First-principles data

With vdW-DF3-opt2, we obtain for LaPdCuZn (R3m) (remark: doubtful: it includes the strain energy of another functional's geometry) a formation energy of -0.49 eV/atom.

With PBEsol, we obtain for Li4H16PN3C4O12 (P1) (remark: doubtful: it includes the strain energy of another functional's geometry) a formation energy of -0.77 eV/atom.

With r2SCAN, we obtain for ScCoCuSn (F-43m) a formation energy of -0.26 eV/atom.

Calculations on SrAuP (I-4m2) with HSE06 yield a formation energy of -0.88 eV/atom.